First-principles data

r²SCAN gives CuAl2-type NiTa2 a density of states N(E) averaged over approximately EF ± 0.4 eV of 0.840 states/eV per atom.

r²SCAN gives NbNiO4 in C2/m, #12 a V/N of 11.9 A^3/atom.

PBEsol gives a neutral Cl-site vacancy (site 2 of 2) in Cl5Cs2OTa in I4mm, #107 (36-atom simulation cell) (remark: doubtful) a total spin moment ms of the cell of 0.500 μB and a maximum local spin moment of 0.142 μB.

PBEsol gives Pb replacing Y (8-fold site) in Mn5Si3-type Si3Y5 (substituted fraction x = 1/30) a density of states N(E) averaged over approximately EF ± 0.4 eV of 0.687 states/eV per atom.